Calculated properties

* ordered K0.4Na0.6Cl [I4/mmm]: r²SCAN formation energy -2.12 eV per atom
* antifluorite Mg2Ge [Fm-3m], Zn substituting for Mg, 1 in 16: PET-OMat-S+D3(BJ) (machine-learned potential) ΔE_sub 0.66 eV
* ordered Hf0.5Zr0.5SiO4 [I-4], V_Si[0] (site 2 of 2), periodic cell with 24 atoms: GGA-PBEsol M_tot per cell 4 μ_B, max. atomic spin moment ms 0.645 μ_B
* 3R-molybdenum(IV) selenide [R3m]: HSE (remark: doubtful: the step to a band edge, which was taken from another method's bands, may not hold here) calculated smallest direct gap 2.103 eV [experiment: MoSe2 (P63/mmc): smallest direct gap = 1.57 eV (300 K, A exciton transition energy, exciton binding not added)]
* ordered NbW0.5Mo0.5S4 [Pmm2], V_Nb[0] (site 2 of 2), periodic cell with 24 atoms: r2SCAN+rVV10 average outward breathing displacement of the defect's nearest neighbours 0.035 Å, largest atomic shift in the host crystal 0.076 Å
* Al2Ga3InSb6 [Cm], (010) slab, d_slab = 6.6 Å: LAK (remark: doubtful: it includes the strain energy of another functional's geometry) surface energy σ 0.60 J m⁻²
* GeSi5 [P3m1]: GGA-PBE calculated band gap 0.56 eV
* In3Al2As2P3 [Cm]: SevenNet-0 (machine-learned potential) Hill-averaged shear modulus GH 27.11 GPa, Young's modulus (Voigt–Reuss–Hill average) 70.87 GPa, maximum phonon frequency at Γ (simulation cell) 377.1 cm-1, ΔH_mix relative to In3Al2As5 (Imm2) and In3Al2P5 (Imm2) 4.239 meV/atom, VRH Poisson's ratio 0.307, empirical Vickers hardness estimate 4.094 GPa